1. single Ru atom adsorbed on a pseudomorphic Co bilayer on Cu(100): transition-state theory on RPBE with PBEsol's prefactor (remark: not checked against measurements; the added element's arrangement is assumed; the prefactor is assumed, and may be tenfold off) adatom-surface atom exchange rate per path at 25 °C 0.0056 s⁻¹, adatom-surface atom exchange rate per path at 100 °C 5.2 s⁻¹, adatom-surface atom exchange rate per path at 250 °C 12000 s⁻¹, adatom-surface atom exchange rate per path at 400 °C 910000 s⁻¹